formula, system, functional, remark, result
amorphous In-Ga-Zn oxide (In:Ga:Zn = 1:3:2), "Zn atom (neighbours O at 1.99, 1.99, 1.99 and 2.01 Å; nearest metal Zn at 2.86 Å; 3.8 Å from the defect) at an O vacancy (charge +1; the missing O was bonded to 2 Ga and 1 Zn; nearest metals Ga at 1.6 Å, Ga at 1.9 Å, Zn at 2.1 Å, Zn at 3.8 Å and Ga at 3.8 Å)", HSE06 on r2SCAN geometries, a learned potential made the glass; this form is never the stable one in HSE06, local s spin magnetization inside the PAW sphere 0.004 electrons; p component of the local spin magnetization in the PAW sphere 0.005 electrons; l = 2 spin population in the atom's PAW augmentation sphere 0.002 electrons
a-InGaZnO4 (cooling rate 270 K/ps), "Ga atom (neighbours O at 1.82, 1.83, 1.83 and 1.90 Å; nearest metal Zn at 2.97 Å; 4.44 Å from the defect) at an O vacancy (charge +1; the missing O was bonded to 1 In and 3 Zn; nearest metals In at 1.6 Å, Zn at 1.9 Å, Zn at 2.3 Å, Zn at 2.4 Å and Ga at 3.6 Å)", HSE06 on r2SCAN geometries, a learned potential made the glass; this form is never the stable one in HSE06, local s spin magnetization inside the PAW sphere 0.004 electrons; p component of the local spin magnetization in the PAW sphere 0.007 electrons; l = 2 spin population in the atom's PAW augmentation sphere 0.001 electrons
Ga-Zn-O in the amorphous phase (Ga:Zn at. ratio 1:1), "O atom (neighbours Ga at 1.86 Å (which has 4 O), Ga at 1.91 Å (4 O), Zn at 1.97 Å (3 O); 2.43 Å from the defect) at an O vacancy (charge +1; the missing O was bonded to 1 Ga and 3 Zn; nearest metals Zn at 1.9 Å, Zn at 1.9 Å, Ga at 2.0 Å, Zn at 2.1 Å and Zn at 3.7 Å)", LAK on r2SCAN geometries, a learned potential made the glass; this form is never the stable one in HSE06, local s spin magnetization inside the PAW sphere 0.009 electrons; p component of the local spin magnetization in the PAW sphere 0.048 electrons
amorphous phase of In-Ga-Zn-O with 3:2:1 cation stoichiometry, "In atom (neighbours O at 2.07, 2.09, 2.14, 2.14 and 2.23 Å; nearest metal Ga at 3.11 Å; 4.77 Å from the defect) at an O vacancy (charge +1; the missing O was bonded to 1 In, 1 Ga and 2 Zn; nearest metals Ga at 1.9 Å, Zn at 2.2 Å, Zn at 2.2 Å, In at 2.4 Å and In at 3.5 Å)", HSE06 on r2SCAN geometries, a learned potential made the glass; it may ionize in a larger cell; this form is never the stable one in HSE06, local s spin magnetization inside the PAW sphere 0.003 electrons; p component of the local spin magnetization in the PAW sphere 0.003 electrons; l = 2 spin population in the atom's PAW augmentation sphere 0.002 electrons
In-Ga-O in the amorphous phase (In:Ga at. ratio 1:2), "O atom (neighbours Ga at 1.83 Å (which has 4 O), In at 2.09 Å (5 O), In at 2.23 Å (6 O); 2.51 Å from the defect) at an O vacancy holding two H (charge +1; as H2; the missing O was bonded to 4 Ga; nearest metals Ga at 1.9 Å, Ga at 2.2 Å, Ga at 2.3 Å, Ga at 2.3 Å and Ga at 3.3 Å)", LAK on r2SCAN geometries, a learned potential made the glass; this form is never the stable one in HSE06, local s spin magnetization inside the PAW sphere 0.007 electrons; p component of the local spin magnetization in the PAW sphere 0.047 electrons
amorphous phase of In-Ga-Zn-O with 1:2:1 cation stoichiometry, "H atom (neighbours Zn at 1.60 Å (which has 4 O); nearest O at 2.30 and 2.45 Å) at interstitial H (charge 0; as H on metal; nearest metals Zn at 1.6 Å, Ga at 2.6 Å, Zn at 3.2 Å, Ga at 3.4 Å and In at 3.4 Å)", LAK on r2SCAN geometries, a learned potential made the glass; the structure isn't a minimum in HSE06; this form is never the stable one in HSE06, local s spin magnetization inside the PAW sphere 0.198 electrons
Ga-Zn-O in the amorphous phase (Ga:Zn at. ratio 1:5), "Zn atom (neighbours O at 1.91, 1.94, 2.21 and 2.21 Å; nearest metal Zn at 2.81 Å; 2.09 Å from the defect) at an O vacancy (charge +1; the missing O was bonded to 4 Zn; nearest metals Zn at 2.0 Å, Zn at 2.0 Å, Zn at 2.1 Å, Zn at 2.2 Å and Zn at 2.8 Å)", r2SCAN, a learned potential made the glass; it may ionize in a larger cell; this form is never the stable one in HSE06, local s spin magnetization inside the PAW sphere 0.022 electrons; p component of the local spin magnetization in the PAW sphere 0.019 electrons; l = 2 spin population in the atom's PAW augmentation sphere 0.011 electrons
Ga-Zn-O in the amorphous phase (Ga:Zn at. ratio 5:1), "Ga atom (neighbours O at 1.80, 1.83, 1.88 and 1.89 Å; nearest metal Ga at 3.07 Å; 4.41 Å from the defect) at an O vacancy holding one H (charge 0; as H on metal; the missing O was bonded to 3 Ga; nearest metals Ga at 1.6 Å, Ga at 1.7 Å, Ga at 1.9 Å, Zn at 3.2 Å and Ga at 3.3 Å)", r2SCAN, a learned potential made the glass; this form is never the stable one in HSE06, local s spin magnetization inside the PAW sphere 0.011 electrons; p component of the local spin magnetization in the PAW sphere 0.011 electrons; l = 2 spin population in the atom's PAW augmentation sphere 0.002 electrons